Crystal & Symmetry & Functional & B (hydrostatic compression) [GPa] \\
\hline
Be1 Ge1 N2 & P$\bar{4}$m2 & r2SCAN+rVV10, under hydrostatic pressure & 217 \\